When a Si dangling bond (backed by three Si) near the interface of Al2O3 on Si(001) (0.5 Å into the Si from interface 2, the lower (001) face of Si against Al2O3, total charge 0, reaction: Si• + HF → Si-F + H) is calculated with r2SCAN+rVV10 (remark: one path at one site in one model; the released atom ends up bonded, not free; an end point may not be fully relaxed; not checked against measurements), the energy of the initial state with respect to the neutral dangling bond plus free HF is -0.58 eV and the reaction energy referenced to isolated reactants, with the products fully separated is 0.03 eV.